DFT results

With r²SCAN, we obtain for the V_Al–C complex in rhodium aluminide (RhAl) (space group Pm-3m) (C coordination: 1 Al + 4 Rh) (remark: not checked against measurements) a vacancy trapping energy of interstitial carbon neglecting zero-point energy (positive when trapping is favorable) of 0.53 eV and a vacancy trapping energy of interstitial carbon with zero-point correction (positive when trapping is favorable) of 0.56 eV.